Within rev-vdW-DF2, Va_Br⁰ in Sr2TeBr2 [P-3m1, trigonal] (30-atom cell) is found to have a net spin moment of the cell of 1 μB and a largest spin moment on one atom of 0.040 μB.